Simulation summary

Cs2IrBrCl5 (I4mm, No. 107) / DFT-HSE06 / theoretical smallest direct band-gap energy E_g,dir 1.38 eV
Li3MnCr2Se6 (lithium manganese chromium selenide) (C2/m, No. 12) / DFT-r2SCAN / Mn magnetic moment 4.00 μ_B / Cr magnetic moment 2.96 μ_B